First-principles data

Formula	Functional	Remark	Sample-to-sample standard deviation of the transition level ε(+1/-1) between the lowest-energy sites of the respective charge states, with only the hydride counted at q = -1 [eV]
H interstitial in amorphous In-Hf-O (In:Hf = 5:1)	DD-PBE0	a learned potential made the glass; not checked against measurements	0.11